First-principles data

compound & symmetry & functional & remark & mixing enthalpy with respect to C2/c CaAlTaO$_{5}$ and C2/c CaGaTaO$_{5}$ [meV atom⁻¹] \\
\hline
Ca$_{2}$AlGaTa$_{2}$O$_{10}$ & C2 & r2SCAN+D3(BJ) & doubtful: it includes the strain energy of another functional's geometry & 0.531 \\